First-principles data

## Al atom occupying an W site in amorphous W$_{39}$Si$_{23}$N$_{38}$, site average
RPBE on r2SCAN geometries results
remark: not checked against measurements; a learned potential made the glass; some hops don't start from their lowest state; sites were chosen for an easy hop of the host's atom
dopant–vacancy pair binding energy, adjacent W vacancy, positive if attractive: 0.16 eV
ΔE$_{a}$ vs W self-diffusion, vacancy hop (barrier difference − binding): -1.07 eV